Compound & Space group & Case & Functional & Remark & Surface energy [J/m^2] \\
\hline
TiSiC$_2$ (10$\bar{1}$0) surface & P6$_3$mc & film 13.8 angstroms in thickness & GGA-PBE & - & 1.70 \\
HfTiN & Cmmm & (010) surface, 14.9 Å film & GGA-PBEsol & - & 2.86 \\
GaAl$_5$As$_6$ (10$\bar{1}$0) surface & P31m & film 18.2 angstroms in thickness & GGA-PBE & - & 0.65 \\
ThCr2Si2-type Rh$_2$BaAs$_2$ (101) surface & - & film 7.7 angstroms in thickness & r²SCAN & - & 0.79 \\
AlGa$_2$As$_2$Sb (11$\bar{2}$0) surface & P3m1 & film 6.2 angstroms in thickness & MACE-MPA-0 (machine-learned potential) & - & 0.51 \\
RuMo (11$\bar{2}$0) surface & P$\bar{6}$m2 & film 4.1 angstroms in thickness & GGA-PBEsol & - & 2.99 \\
TiGeSi (110) surface & F222 & film 8.4 angstroms in thickness & LDA & doubtful: it includes the strain energy of another functional's geometry & 2.21 \\
AlNaGe (100) surface & P4/nmm & film 12.4 angstroms in thickness & optB86b-vdW & doubtful: it includes the strain energy of another functional's geometry & 0.68 \\